DFT results

Calculations on AgAsTeO6 (P-31c) (species: H2O) with r²SCAN yield an energy liberated on incorporation of H<sub>2</sub>O of 0.65 eV per molecule and a first-step gravimetric H<sub>2</sub>O capacity of 13.3 %.